DFT results

compound & space group & theory & electronic DOS in a window of about ±0.4 eV centered on the Fermi energy [states/eV per atom] \\
\hline
SnAu$_{2}$InBi & #156 & AM05 & 0.418 \\